Computed values

r2SCAN+U predicts that V$_5$Ta$_3$O$_{20}$ [No. 1] has a cell volume per atom of 16 Å3/atom.

r²SCAN gives a (211) slab of TmFe4Si2 [Pnnm] an E$_{vac}$ − E$_F$ of 4.1 eV.

r2SCAN with independent particles and HSE06's gap, at 589 nm predicts that Si$_3$F$_{10}$ [No. 2] has a birefringence Δn at 589 nm for a photon energy below the direct gap of 0.340 and a real part of the refractive index at 589 nm (provided the direct gap exceeds the photon energy) of 1.43.

r2SCAN+U gives Mn$_7$Sr$_8$O$_{22}$ [No. 64] a shear modulus of elasticity of 49 GPa and an elastic modulus (E) of 127 GPa.